DFT results

Calculations on KNaMg2H6 in R32 with r2SCAN yield a mean atomic volume of 11.9 Å3/atom. With r2SCAN+rVV10, we obtain for Ca₂AsCl in R3̄m, No. 166 a heat of formation of -1.95 eV per atom. With r2SCAN, we obtain for Heusler GaCu₂Sc a density of 6.97 g/cm3, a decomposition energy ΔE_d (compound minus competing phases) of 21 meV atom⁻¹, a cohesive energy E_c of 4.06 eV per atom and a density of states at the Fermi level of 0.32 per eV per atom. With the study of a defect (r2SCAN+rVV10, against HSE06's band edges), we obtain for the point defect P_S in CsBS₂ in C2/c, No. 15 a defect formation energy (DFE) with E_F at the center of the band gap, under defect-favoring growth conditions of 2.17 eV. With learned potential, on a structure that it relaxed and DFT didn't, we obtain for Ni₄Sb₃Te₃(001) surface in Pm, No. 6 an adsorption energy of atomic carbon with the structure optimized and evaluated by a machine-learning potential of 4.23 eV, a MLIP adsorption energy of CH₃ (MLIP-relaxed structure) of 0.56 eV and a difference in adsorption energies (C minus CH₃) from geometry optimisation with a machine-learned force field of 3.67 eV. With VASP (PBEsol with hybrid band edges), we obtain for Ge:Ga (N_Ga = 10^20.48 cm⁻³, T_growth = 850 °C) a log10 p (cm^-3) of 20.48 and an acceptor level above the valence band maximum of 0.00817 eV. With our DFT code (PBEsol), we obtain for Si: silicon with 1 B and 2 P added, and 2 Si removed, in charge state +1, structure 822b4d a relative energy (starting structure = 0) of -0.40 eV. Calculations on WS2, doped with 10^19.5 cm⁻³ Nb, grown at 700 °C with anion share 0.7 with VASP (PBEsol) yield a log10 p (cm^-3) of 18.99 and a chemical potential excess over saturation of -0.582 eV. With VASP (PBEsol), we obtain for CuGaSe₂–CuGaS₂ alloy (27% CuGaS₂) doped with P to 10^18 cm⁻³ and grown at 950 °C at anion share 0.5 and copper share 0.9 a chemical potential excess over saturation of -0.162 eV. Calculations on UBaO₄ in P2₁/c, No. 14 with HSE06 yield a computed E_g (direct) of 3.92 eV. With HSE06, we obtain for Cu₃TlO₂ in R3̄m, No. 166 a computed E_g of 0.83 eV. Calculations on Tc₃K₂Se₆ in C2/c, No. 15 with HSE06 yield a computed E_g (direct) of 1.61 eV. Calculations on Hf₄OS in P6₃/mmc, No. 194 with r2SCAN yield a heat of formation of -1.49 eV per atom. Calculations on CaLa2Pt2 in Pmmn with r2SCAN+rVV10 yield a mean atomic volume of 28.6 Å3/atom. Calculations on Cu₂Ni₄Ca in P4₂/mnm, No. 136 with r2SCAN yield a net magnetization of 0.22 μB/atom. With r2SCAN, we obtain for ZrAs₂O₇ in P2₁/c, No. 14 a mean atomic volume of 16.3 Å3/atom. Calculations on HfCaO₃ in Cmcm, No. 63 with r2SCAN yield a mean atomic volume of 12.4 Å3/atom. With r2SCAN+D4, we obtain for YOF in P2₁/c, No. 14 a density of 4.87 g/cm3 and a decomposition energy ΔE_d (compound minus competing phases) of 11 meV atom⁻¹. Experiment gives YOF (phase not stated) a density of 5.18 g/cm³. With r2SCAN, we obtain for Pd3Bi2P in Cmc21 a computed E_g of 0.00 eV. Calculations on AgBaGe in Immm, No. 71 with PBE yield a heat of formation of -0.43 eV per atom. With r2SCAN, we obtain for Fe₄La₃Si₄ in I4/mmm, No. 139 a heat of formation of -0.48 eV per atom. Calculations on ZrCo2SiC in Cmcm with r2SCAN yield an energy advantage of parallel spin alignment over the best alternative arrangement of -24 meV per magnetic atom. With our DFT code (r2SCAN), we obtain for GaAs, doped with 10^17.8 cm⁻³ Be, grown at 850 °C with anion share 0.7 a log10 p (cm^-3) of 17.75, an acceptor level above the valence band maximum of 0.0202 eV, a base-10 logarithm of the equilibrium solubility in cm⁻³ of 20.59 and a chemical potential excess over saturation of -1.25 eV. Calculations on ThP₂ in Pnma, No. 62 with r2SCAN+rVV10 yield a net magnetization of 0.00 μB/atom. Calculations on VNaN₂ in P4/nmm, No. 129 with HSE06 with spin-orbit coupling yield a computed E_g of 0.80 eV. Calculations on SnMgNd in Pnma, No. 62 with r2SCAN yield a heat of formation of -0.68 eV per atom. With VASP (PBEsol), we obtain for the cubic phase of GaN grown with anion share 1 at 750 °C and containing magnesium impurities at 10^15.5 per cm³ an acceptor level above the valence band maximum of 0.127 eV. Calculations on Na-doped SnSe (10^19.3 cm⁻³) grown at 570 °C with an anion share of 1 with VASP (PBEsol with hybrid band edges) yield a log10 p (cm^-3) of 19.50, a log10(compensating charge concentration [cm^-3]) of 14.95 and a chemical potential excess over saturation of -0.307 eV. With r2SCAN+rVV10, we obtain for NbBa₂O₄ in I4/mmm, No. 139 a mean atomic volume of 15.9 Å3/atom. With PBEsol, we obtain for Pt/Co2/Ag1 an E_strain (magnet + cap) of 1.69 J/m². Calculations on TiAs₂(100) surface in Pnnm, No. 58 with r2SCAN yield a surface energy per unit area of 0.92 J/m². Calculations on AuSc₂ in Pnma, No. 62 with r2SCAN yield a density of 7.47 g/cm3, a cohesive energy E_c of 4.54 eV per atom and a density of states at the Fermi level of 0.57 per eV per atom.